With DFT-LDA, we obtain for the (100) manganese monophosphide surface (Pnma) (5.2 Å thick film) (remark: doubtful) an average DOS within approximately ±0.2 eV of the Fermi level of 0.769 states/eV per atom.
Calculations on the (100) surface of ZrCuSi2 (P4/nmm) (7.4 Å film) with WC yield an average DOS within approximately ±0.2 eV of the Fermi level of 0.547 states/eV per atom.
With optB86b-vdW, we obtain for the (110) WGeSi surface (I4mm) (11.5 Å thick film) an average DOS within approximately ±0.2 eV of the Fermi level of 0.620 states/eV per atom.
Calculations on the (11-20) surface of RhCo (R-3m) (5.3 Å film) with DFT (PBE) yield an average DOS within approximately ±0.2 eV of the Fermi level of 1.249 states/eV per atom, a spin polarization ratio near the Fermi energy of -48.18 % and a highest spin magnetic moment among all atomic sites of 2.112 Bohr magnetons.
With LDA+SOC, we obtain for a slab model of the (100) surface of titanium monosilicide (thickness ~11 Å, Zr replacing the outermost Ti atoms) (remark: doubtful) an average DOS within approximately ±0.2 eV of the Fermi level of 0.604 states/eV per atom.
Calculations on the (101) phi-AgIn₂ surface (11.2 Å thick film) with DFT (PBEsol) (remark: doubtful) yield an average DOS within approximately ±0.2 eV of the Fermi level of 0.372 states/eV per atom.
With DFT (PBEsol), we obtain for the (010) LiAuAsCl surface (Pmmn) (9.5 Å thick film) an average DOS within approximately ±0.2 eV of the Fermi level of 0.154 states/eV per atom.
Calculations on a slab model of the (100) surface of Nb₂Mo₃ intermetallic (roughly 13 Å in thickness, corresponding to a {211} face of the cubic parent) with r2SCAN meta-GGA yield an average DOS within approximately ±0.2 eV of the Fermi level of 0.717 states/eV per atom.